First-principles data

I6Mg2V [P-1], Cl incorporated on the I sublattice (Cl_I) (next to 3 Mg), 1/24 substitution; DFT (LDA); total spin moment per cell 12 Bohr magnetons; maximum local spin moment 2.789 Bohr magnetons